Simulation summary

* MgHf2Ir3 (space group P4/mmm), (1 0 1) facet, 12.0 Å thick film: HSEsol (remark: doubtful: it includes the strain energy of another functional's geometry) surface energy 2.54 J/m2